r2SCAN run on reduced-density amorphous InGaZnO4 (ρ = 5.24 g cm⁻³), Zn atom (bonded to 4 O; to 5 O without the defect; 2.60 Å from the defect) at interstitial H (charge -1; as a hydroxyl; nearest metals In at 2.6 Å, Zn at 2.6 Å, Ga at 3.0 Å, Ga at 3.0 Å and Ga at 3.1 Å) (remark: such values missed their lab check; a learned potential made the glass; metals trap two of the electrons, and in HSE06 such forms are almost never as stable as charge +1) finished: ⁶⁷Zn quadrupolar coupling constant C_Q = 11.0 MHz, asymmetry parameter of the nuclear quadrupole interaction = 0.57
PBEsol + Boltzmann transport with a constant mean free path run on NbS3-HP (space group P21/m), r2SCAN structure, axes b < a < c (remark: the same calculation in r2SCAN missed its lab check; without dispersion, so weakly bound layers or chains may lie too far apart; so anisotropic that a polycrystal's value can lie far from the mean; numerically unsure, as it hardly conducts in one direction) finished: single-band carrier concentration at 295 K from the absolute value of the mean RH = 0.235 ×10²² cm⁻³
a collision-limit estimate on ωB97M(2)//PBE0-D3(BJ) run on gas-phase reaction Y(NCO)3 → Y(NCO)2 + NCO (remark: not checked against measurements) finished: log10 of an upper bound on the high-pressure rate constant in s⁻¹ at 200 °C = -37.5, log10 of an upper bound on the high-pressure rate constant in s⁻¹ at 300 °C = -27.7, log10 of an upper bound on the high-pressure rate constant in s⁻¹ at 400 °C = -20.7
transition-state theory on r2SCAN+rVV10 run on a-TiO2 with an OH site density of 4.1 sites/nm², reaction [C2H5O]* + Ru(tmm)(CO)3 → [C2H5O]Ru(tmm)(CO)2* + CO (Ru(tmm)(CO)3 = tricarbonyl(trimethylenemethane)ruthenium) at a full inhibitor layer of ethanol (bound by EtOH + OH* → C2H5O* + H2O; 4.1 per nm²), 1.46 nm² cell, gas at 10 Pa (remark: not checked against measurements; an unconfirmed saddle; one patch of a glass that a learned potential made; with estimated vibrations) finished: activation energy for reaction out of the adsorbed state from the Arrhenius equation at 250 °C = 1.69 eV, log₁₀ of the Arrhenius prefactor for the surface reaction starting from the adsorbed state, in s⁻¹, at 250 °C = 12.7, log10 of the forward rate constant from the adsorbed state (s⁻¹) at 250 °C = -3.5, common logarithm of the rate coefficient for the reverse process (per second) at 250 °C = 9.6, log10 γ (γ = reaction probability per collision) at 250 °C = -15.4
r2SCAN-D4//ωB97X-D3(BJ) run on gas-phase dissociative ionization e⁻ + MoO(Me-amd) → Mo(Me-amd) + O⁺ + 2 e⁻, Me-amd: N,N'-dimethylacetamidinato (remark: not checked against measurements) finished: Eth (thermochemical, 0 K) = 20.93 eV
rev-vdW-DF2 with HSE06 band edges run on Al3YN4 (space group Cm), Ru_Al defect, an ordered alloy, on the 2a site with 4 N neighbours at a mean 1.95 Å, with the pure elements as reservoirs (remark: not checked against measurements) finished: energy of defect formation with the Fermi level at the gap centre = 5.18 eV, lowest-formation-energy charge state at midgap = 1 e
PBEsol run on single Rh atom adsorbed on Rh(111) (remark: the same calculation in r2SCAN+rVV10 missed its lab check on barriers; functionals disagree on its spin) finished: hopping diffusion barrier E_hop along the lowest-barrier direction = 0.144 eV
rev-vdW-DF2 run on the reaction Ti(N(CH3)2)(NH)* → Ti(N(CH3)2)* + NH* on N/Ti-terminated TiN(100) (remark: this method missed its lab check; the saddle has no imaginary mode on a rigid slab) finished: activation energy from the adsorbed reactant = 2.70 eV
r2SCAN run on amorphous indium gallium zinc oxide with an atomic ratio of In:Ga:Zn = 5:1:6, O atom (bonded to 1 Ga and 3 Zn; to 1 Ga and 2 Zn without the defect; 3.95 Å from the defect) at interstitial H (charge -1; as a hydroxyl; nearest metals Zn at 2.4 Å, Zn at 2.5 Å, Zn at 2.5 Å, Ga at 2.7 Å and In at 2.8 Å) (remark: such values missed their lab check; a learned potential made the glass; it may ionize in a larger cell; metals trap two of the electrons, and in HSE06 such forms are almost never as stable as charge +1; includes a lasting rearrangement of the glass; the sign means little, as η is near 1) finished: ¹⁷O C_Q = -1.63 MHz, asymmetry parameter of the nuclear quadrupole interaction = 0.97
HSE06 on r2SCAN geometries run on amorphous indium gallium zinc oxide with an atomic ratio of In:Ga:Zn = 3:1:1, O atom (bonded to 2 In, 1 Ga and 1 Zn at 1.88 to 2.37 Å), defect-free, quenched sample 3 (remark: such values missed their lab check; a learned potential made the glass) finished: ¹⁷O C_Q = -2.14 MHz
r2SCAN with HSE06 band edges run on hawleyite (cadmium sulfide), Si_i defect (remark: a lower state may be missing; the guest may have taken a host atom's site; an unsure finite-size correction) finished: transition level (+2/+4) above Ev = 0.98 eV, transition level (+2/+4) below Ec = 1.13 eV
ωB97M-V without VV10//ωB97X-D3(BJ) run on gaseous GaH3(AsH3), name: (arsine)trihydridogallium (remark: not checked against measurements) finished: average static electronic dipole polarizability = 10.5 Å^3
PBEsol run on Cu (copper) (space group Fm-3m), Sn impurity on the (111) surface, unreconstructed, with the A step (close-packed, with a square microfacet), on the vicinal (557) surface with terraces 12.4 Å wide, one Sn per 7.6 Å of step, with Sn attached to the step as an adatom (remark: converged only to about 0.04 eV) finished: ΔΦ relative to the clean surface = 0.00 eV
transition-state theory on r2SCAN+rVV10 run on amorphous silicon oxycarbide with 9% C and no H (modelled as Si42C10O64), reaction Si-O + HF → Si-F + H-O of one molecule with one Si-O bond, at one 1.7 Å bond picked for a low transition state, with the attacked Si bonded to 3 O and 1 C, and the leaving O to 2 Si at an angle of 125° to the bond (remark: not checked against measurements; the glass is a bond-switching model; no tunnelling or back reaction) finished: log10(A/s⁻¹) at 900 °C (ZPE term included in A) = 12.0
ωB97X-D3(BJ) run on gaseous benzotriazole⁺, doublet, cation of: benzotriazole finished: zero-point vibrational energy = 2.882 eV
rev-vdW-DF2 run on surface dissociation step SiCl2CH2CHCH2* + * → SiClCH2CHCH2* + Cl* on Co/Si-terminated CoSi(100) finished: silicon-chlorine distance in the activated complex (bond being broken) = 2.74 Å, abs(ν_imag) at the TS, rigid slab = 91 cm^-1, net Bader charge of the adsorbate at the transition state = -0.37 e, zero-point energy correction to the forward activation energy = -0.01 eV
PBEsol on r2SCAN+rVV10 geometries run on a free-standing (010) film of 10 cation layers cut from β (C2/m) Ga2O3, indexed on a 12.2 × 3.0 × 5.8 Å cell, with 10 H2O taken up on each face per 69 Å² cell (remark: not checked against measurements) finished: energy relative to the bulk β (C2/m) phase and free H2O at 0 K = -232.8 meV per cation
LAK ΔSCF on r2SCAN geometries run on amorphous indium gallium zinc oxide with an atomic ratio of In:Ga:Zn = 1:4:1, defect-free, quenched sample 2 (remark: such values missed their lab check; a learned potential made the glass) finished: avg. O 1s − In 3d BE separation shift (sample minus In2O3 crystal) = 0.31 eV, change in the average O 1s − Ga 2p binding energy difference relative to crystalline β-Ga2O3 = -0.13 eV, avg. O 1s − Zn 2p BE separation shift (sample minus ZnO crystal) = -0.09 eV
r2SCAN run on SiGe:Bi (F-43m, N_Bi = 7.3×10²⁰ cm⁻³, 3.12% of Ge sites), ordered alloy, periodic array of neutral dopants, at the undoped r2SCAN lattice, no spin-orbit coupling (remark: not checked against measurements) finished: EF − E_CBM of the pure host at equal electron concentration with a homogeneous compensating background charge = 0.234 eV
ωB97M-V//ωB97X-D3(BJ) run on gas-phase dissociative ionization e⁻ + HfCpCl → HfCl⁺ + Cp + 2 e⁻ (remark: not checked against measurements; a ground state's spin is unsure; spin-contaminated) finished: Eth (thermochemical, 0 K) = 11.61 eV
optB88-vdW//rev-vdW-DF2 run on conversion of adsorbed AlH3I and adsorbed TiI3 into adsorbed TiHI3 and adsorbed AlH2I on Al-terminated Al3Ti(110) (remark: the same calculation in rev-vdW-DF2 missed its lab check) finished: E_act vs. separately adsorbed reactants = 0.20 eV
scalar-relativistic MP2 run on isolated neutral Ni–Hg diatomic system, lowest electronic state found, classical scattering by the repulsive part of the potential, by centre-of-mass energy (remark: not checked against measurements; less sure, as one determinant describes the pair poorly; far from CCSD(T), as second order isn't enough) finished: σm at 100 eV = 4.61 Å², σm at 300 eV = 2.94 Å²
rev-vdW-DF2 run on single-atom Ge adsorbate on free-standing puckered GeS monolayer (remark: an unsure charge correction; such values missed their lab check) finished: acceptor level (−1/0) above Ev = 1.64 eV, acceptor level (−1/0) below Ec = 0.02 eV, ε(0/-1) vs. vacuum = -3.52 eV, double acceptor level (−2/−1) above Ev = 2.15 eV, double acceptor level (−2/−1) below Ec = -0.50 eV, ε(-1/-2) vs. vacuum = -3.00 eV
transition-state theory on optB88-vdW//r2SCAN+rVV10 run on clean (110) facet of Mo, MoOF4 adsorbed on a full inhibitor layer of butanethiol (bound by BuSH → C4H9S* + ½ H2; 5.9 per nm²), less one molecule per cell,, 1.54 nm² cell (remark: not checked against measurements; it binds more strongly between the inhibitors; the adsorbed precursor is ionized, so this holds only at about one per cell; with estimated vibrations) finished: Arrhenius activation energy of molecular desorption at 400 °C = 1.28 eV, base-10 logarithm of the rate constant for desorption of the intact molecule in s⁻¹ at 250 °C = 3.5, base-10 logarithm of the rate constant for desorption of the intact molecule in s⁻¹ at 400 °C = 6.3, base-10 logarithm of the rate constant for desorption of the intact molecule in s⁻¹ at 550 °C = 8.0